Simulation summary

DFT-r2SCAN run on (011̄2)-oriented Ti₂NbMo₂ surface (#166) finished: surface energy σ = 2.58 J/m²
DFT-r2SCAN run on (101̄2)-oriented AlB2-type CrB₂ surface finished: surface energy σ = 2.59 J/m²
DFT-r2SCAN run on Li₂CuAlO₄ (#10) finished: largest atomic magnetic moment = 1.00 Bohr magnetons, μ0M = 0.00 T, energetic preference for ferromagnetism over the lowest-lying alternative ordering = -38 meV per magnetic atom
DFT-HSE06 run on InOF (#70) finished: calculated electronic band gap = 3.11 eV
DFT-r2SCAN run on (114)-oriented ThPd₂Si₂ surface (#139) finished: vacuum work function = 3.74 eV
DFT-r2SCAN run on ZrB (Pnma) finished: bulk modulus B = 177 GPa
DFT-r2SCAN run on K₃BN₂ (#14) finished: density ρ = 2.23 g/cc, decomposition energy ΔEd (compound minus competing phases) = -54 meV atom⁻¹, cohesive energy Ec = 3.62 eV per atom
DFT-r2SCAN run on carlfriesite (CaTe₃O₈) finished: direction-averaged CLTE at 300 K (full QHA with r2SCAN) = 11.9 ppm/°C, proportion of the positive part of the thermal expansion coefficient α at 300 K cancelled by phonons with Grüneisen parameter γ < 0, from the r2SCAN functional = 5 %
DFT-r2SCAN run on sodalite-type Ca₄Al₆O₁₃, neutral vacancy on the O sublattice (V_{O}) finished: total magnetic moment difference (cell with one vacancy minus perfect cell) = 0.00 Bohr magnetons
DFT-r2SCAN run on (211)-oriented Zr₆Ni₁₆Al₇ surface (#225), NM calculation finished: surface energy σ = 2.30 J/m²
DFT-r2SCAN run on Sr₄Ti₅Si₄O₂₂ (#12) finished: formation energy = -3.31 eV per atom
r²SCAN+rVV10 run on HfGe2F8 (C2/m) finished: formation energy = -3.01 eV per atom
the study of a defect in HSE06 (in r²SCAN's lattice) run on TmCuW₂O₈ (#13), Cl at an interstitial site (Clᵢ) (remark: 4f levels left out) finished: HSE06 acceptor ionisation energy of the defect, measured from the top of the valence band = 0.43 eV, distance of the deepest charge transition level from the closer band edge, calculated with HSE06 = 0.43 eV
DFT-r2SCAN run on SmCuS2 (P21/c), (11-1) surface finished: surface energy σ = 0.58 J/m²
a hydrogen-like model (on r²SCAN's band mass) run on ZnGeO₃ (#15), In atom occupying a Zn lattice site (In_{Zn}) (remark: a hydrogen-like estimate) finished: dopant donor ionisation energy from the conduction-band edge calculated with HSE06 = 0.04 eV, distance of the deepest charge transition level from the closer band edge, calculated with HSE06 = 0.04 eV
PET-MAD corrected by r²SCAN run on Pt2Ge3 (Pnma), temperature: 1200 finished: max(αa, αb, αc) − min(αa, αb, αc) for 300–1200 K (MD, DFT-corrected potential) = 9.0 ppm/°C